Calculated properties

At the r2SCAN+rVV10 level, one NO molecule in regular-density glassy SiO2 (structure created by bond switching) (most favorable site in one cell, center to nearest glass atom 3.1 Å before insertion, shortest contact after insertion 2.92 Å for O–O) (remark: not checked against measurements; the glass is a bond-switching model; the search can miss sites where the gas takes an electron or reacts) shows a dissolution energy (referenced to the free gas, negative if favorable) of -0.35 eV and a zero-point correction to the dissolution energy of 0.03 eV.
At the r2SCAN molecular dynamics level, the recoil ejection of Cl from the surface of H-terminated Si(110) (one H per surface Si) after addition of 3.2 HCl per nm² (outward normal impulse on an outermost chlorine atom bound to 1 surface silicon atom, 1.25 nm² simulation cell at 0 K) (remark: not checked against measurements) shows an estimated outward kinetic energy E_k retained by Cl2(SiH) after ejection by a recoil of 5.304 eV of 0.00 eV and an estimated final outward KE of ejected Cl following a recoil of 6.583 eV of 0.48 eV.
At the DD-PBE0 on HSE06 geometries level, interstitial O adjacent to Ge on the La site in hexagonal La2O3 (space group P-3m1) (charge 0, spin 1/2, about C1 symmetry, nucleus: La with 7 O at 2.36 to 2.72 Å, 2.63 Å from the atom with the most spin) (remark: this charge is never the stable one) shows a ∫(ρ↑ − ρ↓) dV over the atom's Voronoi cell of -0.003 electrons.
At the r²SCAN level, Cl on the C site adjacent to Be on the Si site in 4H-SiC (space group P63mc) (4H polytype, charge +1, on the C site with 4 Si at 1.89 Å and the Si site with 4 C at 1.89 to 1.90 Å, atom: C with 1 Be at 1.80 Å and 3 Si at 1.85 Å, 1.8 Å from the defect) shows a ground-state Bader charge of C of -2.76 e and a Δq_Bader(C) relative to the pristine bulk of -0.03 e.
According to HSE06-D3(BJ)//r2SCAN+rVV10, the etch step *Zn + *SH + HCl(g) → *Zn-Cl + H2S(g) (HCl turning SH into H2S) on sphalerite-type ZnS(110) with one H2S per topmost Zn, of which one third are split into SH and H (cell area 1.22 nm²) (remark: not checked against measurements; the reference surface relaxed to a lower form) has a ΔE‡ relative to the adsorbed state of 0.47 eV, an E_TS relative to the separated reactants of 0.10 eV and a reverse barrier from an intermediate of 0.04 eV.
According to ωB97X-D3(BJ), the saddle point of the gas-phase WBr5 + (CH3)2NNH2 → W(CH3N(CH3)NH)Br4 + HBr protolysis step (doublet pathway) has a forming H–Br bond length of 1.59 Å and a Mayer bond order between the bond-forming H and Br atoms of 0.66.
According to DD-RSH-CAM, Ir on the Hf site in HfO2 (space group P42/nmc) (remark: spin-orbit coupling matters here, and is left out; less sure for a partly filled d or f shell; an unsure finite-size correction) has an E(7+/6+) - E_VBM of 1.16 eV and an E_CBM - E(7+/6+) of 6.18 eV.
According to r2SCAN+rVV10, a single Co adatom at a B step (with a triangular microfacet) of Pd(111) (remark: this method missed its lab check on barriers; the adatom is metastable, as it's lower once it enters or rearranges the surface; the slab's magnetism may be an artefact) has a hopping activation energy on the upper side of the step, on the terrace of 0.136 eV, an edge-diffusion activation barrier at the lower step edge (hop mechanism) of 0.367 eV, a downhill hopping barrier across the step, from the upper edge of 0.681 eV, an Ehrlich–Schwöbel barrier via hopping (saddle-point energy at the step minus that on the terrace) of 0.595 eV, a downhill exchange barrier at the step, from the upper edge of 0.166 eV and an ES barrier for descent by exchange, E_saddle(step) − E_saddle(terrace) of 0.081 eV.
According to transition-state theory with Eckart tunneling on ωB97M-V//ωB97X-D3(BJ), the gas-phase protolysis RuCl2(CO)3 + HCOOH → Ru(HCOO)Cl(CO)3 + HCl (remark: this method missed its lab check on rates; overstated, as the saddle lies below the reactants) has a log10 of the high-pressure-limit rate constant (cm³ molecule⁻¹ s⁻¹) at 100 °C of -10.1, a log10 of the high-pressure-limit rate constant (cm³ molecule⁻¹ s⁻¹) at 200 °C of -11.1, a log10 of the high-pressure-limit rate constant (cm³ molecule⁻¹ s⁻¹) at 300 °C of -11.8 and a log10 of the high-pressure-limit rate constant (cm³ molecule⁻¹ s⁻¹) at 400 °C of -12.2.
At the BEEF-vdW on rev-vdW-DF2 geometries level, an ordered monolayer of the thiol C11H24S (R-SH → RS* + ½ H2, R = undecyl) on clean Rh(111) (Γ = 4.6 molecules nm⁻², 2/cell) (remark: not checked against measurements) shows an average reaction energy per adsorbate (uncoated surface and gas as reference, negative = favourable) of -2.18 eV and a bare-substrate work function of 5.36 eV.
According to r2SCAN+rVV10 on rev-vdW-DF2 geometries, an ordered monolayer of the thiol C11H24S (R-SH → RS* + ½ H2, R = undecyl) on clean Ni(111) (Γ = 3.85 molecules nm⁻², 1/cell) (remark: this kind of calculation missed its lab check; such changes were mostly too negative) has a change in work function after coating (Δφ) of -1.81 eV.
According to HISS, a Si-on-N antisite defect adjacent to Al on the Si site in beta-Si3N4 (space group P63/m) (N site, CN = 3 (Si), d_avg = 1.74 Å, M = 1 μB (q = -1), 0 μB (q = -2)) (remark: one charge is never the lowest (negative U); the pair isn't bound at some charges; such values missed their lab check) has a structural relaxation energy of the q = -1 state from the atomic positions of the q = -2 state of 1.06 eV, a mean number of phonons emitted (Huang–Rhys factor) on relaxing in charge state -1 from the charge -2 geometry of 35, an effective phonon energy at charge -1, -1/-2 configuration coordinate of 26 meV, a structural relaxation energy of the q = -2 state from the atomic positions of the q = -1 state of 1.11 eV, a mean number of phonons emitted (Huang–Rhys factor) on relaxing in charge state -2 from the charge -1 geometry of 37 and an effective phonon energy at charge -2, -1/-2 configuration coordinate of 26 meV.
According to r2SCAN + T-matrix and Boltzmann transport, Pd on the Ga site in monoclinic Ga2O3 (octahedrally coordinated Ga site, q = +1, defect density 1e20 cm⁻³, without phonon-carrier scattering) (remark: this method missed its lab check on dopants that give free carriers; the defect's scattering is probably a little low) has a mean defect-induced phonon scattering rate at 1.5 THz of 0.66 ns⁻¹, a mean defect-induced phonon scattering rate at 2 THz of 2.5 ns⁻¹, a mean defect-induced phonon scattering rate at 3 THz of 9.4 ns⁻¹, a mean defect-induced phonon scattering rate at 4 THz of 29 ns⁻¹ and a mean defect-induced phonon scattering rate at 6 THz of 39 ns⁻¹.
According to LAK with a full core hole on r2SCAN geometries, an O atom (of a hydroxyl; neighbours Ga at 1.86 Å (which has 4 O), Ga at 1.96 Å (5 O); H at 0.982 Å; 0.98 Å from the defect) at interstitial H (charge +1; as a hydroxyl; nearest metals Ga at 2.3 Å, Ga at 2.4 Å, Ga at 2.5 Å, Ga at 2.8 Å and Ga at 3.4 Å) in indium gallium oxide (amorphous, 1 In per 5 Ga) (1 eV broadening, energies calibrated against the measured ZnO peak) (remark: not checked against measurements; a learned potential made the glass; includes a lasting rearrangement of the glass) has a peak photoabsorption cross section in the single-peaked O K-edge spectrum of 1.36 Mb.
According to r2SCAN+rVV10, the band of the O-H stretch of weakly hydrogen-bonded OH bonded to two Al (the 3rd highest in wavenumber of 3 such; one mode per cell) at the reacting site after the step Ru(dmbd)(CO)3 → Ru(dmbd)(CO)2* + CO (dmbd = 2,3-dimethylbutadiene) on hydroxylated α-Al2O3(0001) slab bearing 15.3 bridging OH per square nanometer of surface (simulation cell of 1.4 nm²) (remark: such values missed their lab check in r2SCAN+rVV10; the product may have lower forms; rough for a hydrogen-bonded group) has an anharmonic frequency (Morse estimate) of 3506 cm⁻¹.
At the HSE06 on r2SCAN+rVV10 geometries level, t-phase HfO2 (space group P42/nmc) with 6.25 cation% Sn (in-plane cell vectors of the polar phase's (001) plane scaled by 0% biaxial strain, own orientation of lowest energy, one special quasi-random Hf30Sn2O64 cell) (remark: the same calculation in r2SCAN+rVV10 missed its lab check; the tetragonal cell is distorted, and is tetragonal only on average) shows an energy difference from the polar Pca2_1 film, E − E_film(Pca2_1) of 60.6 meV per formula unit.
At the r2SCAN with HSE06 band edges level, Nb on Al's site in α-AlF3 (space group R-3c) shows a zero-phonon line energy E_ZPL for capture of a hole by the defect with charge 0 of 6.04 eV, a Franck–Condon shift for hole capture at charge 0 of 1.46 eV, a ⟨ħω⟩ (h⁺ capture, initial q = 0) of 81 meV, a Huang–Rhys factor S (lower bound, hole capture, q = 0) of 18.0, a classical barrier ΔE_b for non-radiative hole capture in the 0 charge state of 3.59 eV and an emission FWHM at 300 K for hole capture in charge state 0 of 0.85 eV.
According to HSE, oxygen vacancy with incorporated sulfur near the interface between amorphous HfO2 and the amorphous In2O3 beneath it (2.4 Å deep in a-In2O3, measured from interface 1) (remark: one site in one model) has a net spin magnetic moment in charge state +4 of 0.00 μ_B, a S–O bond length, the shortest bond of the S atom, in charge state +4 of 1.556 Å and an IAO charge of the S atom, charge state +4 of 0.96 e.
At the r²SCAN level, an O atom (bonded to 1 In and 3 Ga; 3.56 Å from the defect) at an O vacancy (charge +2; the missing O was bonded to 2 In and 2 Ga; nearest metals Ga at 2.2 Å, In at 2.4 Å, In at 2.5 Å, Ga at 3.0 Å and Ga at 3.3 Å) in amorphous multicomponent oxide with In, Ga and Zn cations in a mole ratio of 2:3:1 (remark: such values missed their lab check; a learned potential made the glass) shows an electric quadrupole coupling constant C_Q of the O-17 nucleus of 4.40 MHz and an asymmetry η_Q of the quadrupole coupling tensor of 0.08.
At the rev-vdW-DF2 level, the reaction AlH(CH3)2* → AlH(CH3)* + CH3* on Al-terminated RuAl(100) precovered with 22.3 Ru per nm² (1.07 nm² cell) (remark: the layer has a lower arrangement that the search missed; the program warned about an electronic state; the layer is metastable; further bonds break past the saddle) shows a ν‡ (magnitude of the imaginary frequency, fixed slab) of 107 cm⁻¹, a Q_ads^TS (Bader, net) of 0.71 e and an E_ZPE(TS) − E_ZPE(IS) of -0.03 eV.
According to PBEsol (partly with r2SCAN force constants) + T-matrix and Boltzmann transport, the Al interstitial in α-GaN (q = +1, w/o free-carrier scattering, directional avg.) (remark: the same calculation in r2SCAN missed its lab check on dopants that give free carriers; the defect's scattering is probably a little low; rough, as an atom is too loosely held to be harmonic) has a κ_L at 300 K with 1 × 10¹⁷ defects/cm³ of 223 W/m-K, a lattice thermal conductivity κ_L (300 K, 1e18 defects/cm³) of 215 W/m-K, a phononic thermal conductivity at 300 K with 1 × 10¹⁹ defects per cubic centimetre of 175 W/m-K, a k_ph (300 K, defect conc. 1e20 cm⁻³) of 82.0 W/m-K and a lattice thermal conductivity κ_L (300 K, 1e21 defects/cm³) of 26.0 W/m-K.
At the r2SCAN+rVV10 level, the etch step (*Ge)(*GeF)2GeF + HCl(g) → (*Ge)(*GeF)GeClF + *GeHF (HCl breaking the Ge-Ge chain bond) on Ge(110), with one F on each top Ge atom (1.36 nm² cell) (remark: not checked against measurements; other bonds change too) shows a product energy relative to the separated reactants at the best site found of 0.22 eV.
According to HISS + transition-state theory with a kT/h prefactor, a vacant oxygen site near the boundary between (001)-oriented SnO and its amorphous Al2O3 overlayer (2.7 Å into the amorphous Al2O3 from interface 1, total charge +1, reaction: H in the O vacancy → the vacancy + H on a nearby anion) (remark: one path at one site in one model; an end point may not be fully relaxed; not checked against measurements) has a log10 of the ZPE-corrected forward rate constant in s⁻¹ at 125 °C of -17.4 and a log10 of the ZPE-corrected forward rate constant in s⁻¹ at 400 °C of -4.8.
According to r2SCAN+rVV10, GaAs(110) slab, initially bare, with H surface coverage of 8.9 atoms per square nanometre (cell area 1.35 nm²) (remark: this method missed its lab check on level shifts) has a shift of the vacuum level from the unmodified surface, relative to the potential deep in the slab of -0.23 eV.
According to HSE, Co on the Ti site in anatase TiO2 (space group I41/amd) (charge -2, spin 3/2, about C2 symmetry, nucleus: O with 2 Ti at 1.86 to 1.87 Å and 1 Co at 2.13 Å, 2.13 Å from the atom with the most spin, mean of 2 alike) has a ¹⁷O HFC principal value A_ii (lowest in magnitude) of -8.02 MHz, an oxygen-17 hyperfine interaction tensor eigenvalue with the middle absolute value of -9.39 MHz, a largest-magnitude principal value of the ¹⁷O hyperfine tensor of -16.3 MHz and a core-polarisation term of the isotropic ¹⁷O HFCC of 1.79 MHz.
According to r2SCAN+rVV10, the reaction Si2H6(g) → SiH3* + SiH3* (dissociative adsorption; SiH3 goes to the In atom and SiH3 to the P atom) at two bonded surface atoms (bare In and bare P) on clean InP(111)A-2×2 (1.80 nm² cell) has a d(Si-In) of the new bond, product of 2.59 Å and a d(Si-P) of the new bond, product of 2.25 Å.
According to r2SCAN+rVV10, the reaction Al-N + H2 → Al-H + H-N of one molecule with one Al-N bond in Al3O3N (amorphous) (at one 2.04 Å bond picked for a low transition state, with the attacked Al bonded to 1 O and 3 N, and the leaving N to 4 Al at angles of 107°, 110° and 112° to the bond, in the product) (remark: a learned potential made the glass) has a distance of the departing nitrogen atom from the attacked aluminum atom of 3.36 Å, an internuclear distance r between the target aluminum and the molecule's hydrogen atom that attacks it of 1.60 Å, a distance of the transferred hydrogen from the incoming molecule's attacking hydrogen of 3.26 Å and a leaving N–transferred H separation of 1.02 Å.
At the HSE06 on r2SCAN geometries level, bulk BAs (F-43m) in which Sn substitutes for 6.25% of the B (N_Sn = 2.3×10²¹ cm⁻³) (periodic dopants in charge state q = 0, undoped lattice parameters from r2SCAN, w/o SOC) (remark: not checked against measurements) shows a Fermi level referenced to the CBM in the charged, jellium-compensated undoped cell with as many conduction electrons of 0.459 eV.
At the rev-vdW-DF2 with HSE06 band edges level, B on the Cd site in zinc blende CdTe (space group F-43m) (chemical potentials referenced to the elemental phases) (remark: not checked against measurements) shows a ΔH_f (E_F = E_VBM + E_g/2) of 2.52 eV and a q minimizing the formation energy E_f(q) at E_F = E_g/2 above the VBM of 1 e.
According to rev-vdW-DF2, HCO(ads) on O-precovered Ru(0001) with an O areal density of 11.8 × 10^14 cm⁻² (A = 1.02 nm²) (remark: this method missed its lab check on clean surfaces) has an E_form (ref. CH4(g), H2O(g), H2(g)) of 1.92 eV.
At the GGA-PBEsol level, decohesion at a (0001) layer of calcium atoms substituting for cobalt in Co (space group P63/mmc) (1 Ca per 4 primitive in-plane unit cells (planar density 4.78 × 10¹⁴ cm⁻²), electrically neutral cell, fracture plane between layers 1.98 Å apart, Ca inside the crystal before fracture) shows a QTAIM atomic charge q(Ca) of 0.94 e, a d_min(Ca-Co) of 2.457 Å, a local magnetic moment on Ca of 0.16 μ_B and an expansion perpendicular to the sheet of 0.32 Å.
At the r²SCAN level, an O atom (bonded to 3 In and 1 Zn; 1.77 Å from the defect) at interstitial H (charge +1; as a hydroxyl; nearest metals Zn at 2.5 Å, Zn at 2.5 Å, Zn at 2.6 Å, In at 2.7 Å and In at 3.2 Å) in amorphous multicomponent oxide with In, Ga and Zn cations in a mole ratio of 2:1:3 (remark: such values missed their lab check; a learned potential made the glass; includes a lasting rearrangement of the glass) shows an electric quadrupole coupling constant C_Q of the O-17 nucleus of -1.74 MHz and an asymmetry η_Q of the quadrupole coupling tensor of 0.31.